Calculated properties

* Ag2 Sc1 in No. 139: PBEsol magnetic moment 0.00 μB/atom
* B1 Na1 O7 P2 in No. 39: r2SCAN+rVV10 magnetic moment 0.00 μB/atom
* Na2 Sb2 Sn1 in No. 122: r2SCAN+rVV10 magnetic moment 0.00 μB/atom
* Li7BaZn in P4/mmm: r2SCAN magnetic moment 0.00 μB/atom
* CsCaLaTe3 in Cmcm: r2SCAN magnetic moment 0.00 μB/atom
* Zr2Se in P63/mmc: r2SCAN+D4 magnetic moment 0.00 μB/atom
* Ba1 Cr1 Se2 in No. 63: r2SCAN magnetic moment 0.00 μB/atom
* AcScS3 in Pnma: r2SCAN magnetic moment 0.00 μB/atom